DFT results

| formula | symmetry | functional | mean atomic volume [Å^3/atom] |
|---|---|---|---|
| Pd2Cu9Zn5Sb2 | P4mm | DFT-r2SCAN | 14.0 |